Q: What does GGA-PBEsol give for CsLaS2 (space group R-3m) (lattice fixed to that of CsErS2)?
A: The frequency of the lowest Γ-point optical mode (negative values denote imaginary frequencies) is 70.89 cm⁻¹.

Task: estimate the HSE result for K3F2Br (space group Immm) (+1.5% uniaxial strain along [100]).
Answer: frequency of the lowest Γ-point optical mode (negative values denote imaginary frequencies) 47.31 cm⁻¹

Task: estimate the GGA-PBEsol result for V2In (space group I4/mmm).
Answer: frequency of the lowest Γ-point optical mode (negative values denote imaginary frequencies) 163.2 cm⁻¹, phonon resistivity ρph perpendicular to c at T = 300 K 11.57 micro-ohm cm, c-axis electron-phonon resistivity at 300 K 77.96 micro-ohm cm, EPC constant λ 0.256 and electronic mean free path ℓ at 300 K 7.585 nm

Q: What does MACE-MPA-0 (machine-learned potential) give for LaPdSi (space group P-6m2)?
A: The frequency of the lowest Γ-point optical mode (negative values denote imaginary frequencies) is 94.47 cm⁻¹.